Computed values

When Ba2Mn2AlIn5 in I4/mmm is calculated with PET-OMat-S (machine-learned potential) (remark: not the ground state), the speed of sound (shear waves, polycrystal) is 2.284 km s⁻¹ and the elastic Debye temperature θD is 253.4 K.

We ran r2SCAN meta-GGA on Nb5VIrAu in Pmm2 and found that its speed of sound (shear waves, polycrystal) is 2.855 km s⁻¹ and its elastic Debye temperature θD is 371.1 K.

We ran DFT (PBEsol) on ordered Ba0.5Sr0.5Ag4Zn in P-6m2 and found that its speed of sound (shear waves, polycrystal) is 1.772 km s⁻¹ and its elastic Debye temperature θD is 215.3 K.

We ran EAM (force field) on ordered Mo0.25W0.75Pt2 in Immm and found that its speed of sound (shear waves, polycrystal) is 1.637 km s⁻¹ and its elastic Debye temperature θD is 216.7 K.

We ran DFT (PBEsol) on Ga2Ge2O7 in C2/m and found that its speed of sound (shear waves, polycrystal) is 3.275 km s⁻¹ and its elastic Debye temperature θD is 486.9 K.

When HfTiNbMn3 in I4/mmm is calculated with PET-OMat-S (machine-learned potential), the speed of sound (shear waves, polycrystal) is 2.555 km s⁻¹ and the elastic Debye temperature θD is 349.9 K.

When CaMnRuGe2 in I-4m2 is calculated with DFT (PBEsol), the speed of sound (shear waves, polycrystal) is 2.790 km s⁻¹ and the elastic Debye temperature θD is 358.7 K.

When Pd6NiAg2Sn3 in C2/m is calculated with SevenNet-l3i5 (machine-learned potential), the speed of sound (shear waves, polycrystal) is 1.828 km s⁻¹ and the elastic Debye temperature θD is 240.2 K.

When Ba4SiGeO8 in Pm is calculated with MACE-MPA-0 (machine-learned potential), the speed of sound (shear waves, polycrystal) is 1.685 km s⁻¹ and the elastic Debye temperature θD is 210.1 K.

We ran PET-OMat-S (machine-learned potential) on Cu8Ni4InSn3 in I4mm and found that its speed of sound (shear waves, polycrystal) is 1.984 km s⁻¹ and its elastic Debye temperature θD is 277.2 K.

When FePd8 in I4/mmm is calculated with DFT (PBEsol), the speed of sound (shear waves, polycrystal) is 2.465 km s⁻¹ and the elastic Debye temperature θD is 339.7 K.

We ran MACE-MPA-0 (machine-learned potential) on ordered TaTe2.5Se1.5 in Pm and found that its speed of sound (shear waves, polycrystal) is 1.789 km s⁻¹ and its elastic Debye temperature θD is 195.7 K.

When ZrHf2Se in Cmcm is calculated with DFT (PBEsol), the speed of sound (shear waves, polycrystal) is 2.292 km s⁻¹ and the elastic Debye temperature θD is 282.5 K.

We ran PET-OMAD-S (machine-learned potential) on ordered Zn0.4Cd0.2Hg0.4Se0.4Te0.6 in Cm and found that its speed of sound (shear waves, polycrystal) is 1.579 km s⁻¹ and its elastic Debye temperature θD is 171.1 K.

We ran PET-OMat-S (machine-learned potential) on Ni3RuCo4Si3Ge in Pm and found that its speed of sound (shear waves, polycrystal) is 3.202 km s⁻¹ and its elastic Debye temperature θD is 475.2 K.

We ran SevenNet-l3i5 (machine-learned potential) on Ni7PdSe8 in P-3m1 and found that its speed of sound (shear waves, polycrystal) is 1.555 km s⁻¹ and its elastic Debye temperature θD is 209.7 K.

We ran PET-OMat-S (machine-learned potential) on RuNi2Pt2Pd in I-4m2 and found that its speed of sound (shear waves, polycrystal) is 2.462 km s⁻¹ and its elastic Debye temperature θD is 343.0 K.

When Ni2CuAg5Al2 in Pm is calculated with MACE-MPA-0 (machine-learned potential), the speed of sound (shear waves, polycrystal) is 1.927 km s⁻¹ and the elastic Debye temperature θD is 258.3 K.

We ran MACE-MPA-0 (machine-learned potential) on EuRhAl4SiGe in I4/mmm and found that its speed of sound (shear waves, polycrystal) is 2.897 km s⁻¹ and its elastic Debye temperature θD is 363.2 K.

We ran PET-OMat-S (machine-learned potential) on Ta4Co7RuAl4 in P-43m and found that its speed of sound (shear waves, polycrystal) is 2.800 km s⁻¹ and its elastic Debye temperature θD is 393.4 K.

When PdPt3Te7Se in P1 is calculated with MACE-MPA-0 (machine-learned potential), the speed of sound (shear waves, polycrystal) is 1.635 km s⁻¹ and the elastic Debye temperature θD is 188.3 K.

When Cs3K3TeS2Se3 in R3 is calculated with SevenNet-0 (machine-learned potential), the speed of sound (shear waves, polycrystal) is 1.365 km s⁻¹ and the elastic Debye temperature θD is 132.2 K.

When TaWCo3 in Cc is calculated with PET-OMat-S (machine-learned potential), the speed of sound (shear waves, polycrystal) is 2.285 km s⁻¹ and the elastic Debye temperature θD is 325.7 K.

When Mg2HgHf3Ti3Ag3 in Cmm2 is calculated with MACE-MPA-0 (machine-learned potential), the speed of sound (shear waves, polycrystal) is 2.045 km s⁻¹ and the elastic Debye temperature θD is 252.2 K.

We ran r2SCAN meta-GGA on ordered Ca2Ir2GaSi0.5Ge0.5 in I4mm and found that its speed of sound (shear waves, polycrystal) is 2.531 km s⁻¹ and its elastic Debye temperature θD is 304.9 K.

When OsRuRh8 in P2/m is calculated with HSE06 hybrid DFT, the speed of sound (shear waves, polycrystal) is 3.734 km s⁻¹ and the elastic Debye temperature θD is 518.2 K.

We ran PET-OMat-S (machine-learned potential) on TaV2Ni6Zn3 in Cmmm and found that its speed of sound (shear waves, polycrystal) is 2.813 km s⁻¹ and its elastic Debye temperature θD is 405.1 K.

We ran SevenNet-l3i5 (machine-learned potential) on ordered Pd2In0.5Ga2.5 in Cm and found that its speed of sound (shear waves, polycrystal) is 1.326 km s⁻¹ and its elastic Debye temperature θD is 172.6 K.

When SnPb2P2Se6 in P3 is calculated with r2SCAN meta-GGA, the speed of sound (shear waves, polycrystal) is 1.425 km s⁻¹ and the elastic Debye temperature θD is 155.9 K.

We ran MEAM (force field) on Fe6Mn2Co in R-3 and found that its speed of sound (shear waves, polycrystal) is 3.128 km s⁻¹ and its elastic Debye temperature θD is 457.3 K.

When Hf5NbB4 in P4/m is calculated with PET-OMat-S (machine-learned potential), the speed of sound (shear waves, polycrystal) is 2.724 km s⁻¹ and the elastic Debye temperature θD is 371.8 K.

We ran DFT (PBEsol) on ordered AgAlS0.5Te1.5 in C2 and found that its speed of sound (shear waves, polycrystal) is 1.868 km s⁻¹ and its elastic Debye temperature θD is 207.7 K.